Computed values

When the Y_Hf–Al_Zr complex in ordered Hf0.5Zr0.5O2 [#7] (polar orthorhombic phase, alternating Hf/Zr (001) layers, charge state 0) is calculated with r²SCAN (remark: such values missed their lab check), the initial-state ΔBE(O 1s) vs. defect-free crystal (single atom at r = 4.0 Å from defect center) is -0.15 eV. We ran r²SCAN on Ga on In's site next to Ti on In's site in bixbyite In2O3 [Ia-3] (charge +1, on the In site with 6 O at 2.13 to 2.23 Å) (remark: such values missed their lab check) and found that its initial-state ΔBE(O 1s) vs. defect-free crystal (single atom at r = 1.1 Å from defect center) is 0.28 eV, its initial-state ΔBE(O 1s) vs. defect-free crystal (single atom at r = 2.5 Å from defect center) is 0.45 eV, its initial-state O 1s BE shift vs. pristine bulk (one atom at 2.6 Å from the defect center, lower-valued of 2 distinct environments there) is 0.36 eV, its initial-state O 1s core-level binding energy shift relative to the pristine crystal for an atom 2.6 Å from the defect center (higher value of 2 inequivalent site types at that distance) is 0.49 eV, its initial-state O 1s BE shift vs. pristine bulk (one atom at 2.7 Å from the defect center, lower-valued of 2 distinct environments there) is 0.30 eV and its initial-state O 1s core-level binding energy shift relative to the pristine crystal for an atom 2.7 Å from the defect center (higher value of 2 inequivalent site types at that distance) is 0.44 eV. When Hf on Zr's site next to Ti on Zr's site in monoclinic ZrO2 [P21/c] (charge 0) is calculated with r²SCAN (remark: such values missed their lab check), the initial-state ΔBE(O 1s) vs. defect-free crystal (single atom at r = 3.0 Å from defect center) is -0.04 eV, the initial-state ΔBE(O 1s) vs. defect-free crystal (single atom at r = 3.2 Å from defect center) is -0.15 eV, the initial-state ΔBE(O 1s) vs. defect-free crystal (single atom at r = 3.5 Å from defect center) is -0.04 eV, the initial-state ΔBE(O 1s) vs. defect-free crystal (single atom at r = 3.6 Å from defect center) is 0.21 eV, the initial-state ΔBE(O 1s) vs. defect-free crystal (single atom at r = 3.7 Å from defect center) is -0.11 eV and the initial-state ΔBE(O 1s) vs. defect-free crystal (single atom at r = 6.0 Å from defect center) is 0.09 eV. We ran r²SCAN on the Sb_Ge–F_O complex in rutile germanium dioxide (defect charge of 0) (remark: such values missed their lab check) and found that its initial-state O 1s core-level shift (CLS) in binding energy vs. pristine bulk, mean over 2 atoms 2.8 Å from the defect centre is 0.02 eV, its initial-state ΔBE(O 1s) vs. defect-free crystal (single atom at r = 3.2 Å from defect center) is 0.01 eV, its initial-state O 1s core-level shift (CLS) in binding energy vs. pristine bulk, mean over 2 atoms 3.3 Å from the defect centre is 0.04 eV, its initial-state ΔBE(O 1s) vs. defect-free crystal (single atom at r = 3.4 Å from defect center) is 0.00 eV and its initial-state ΔBE(O 1s) vs. defect-free crystal (single atom at r = 4.3 Å from defect center) is 0.40 eV.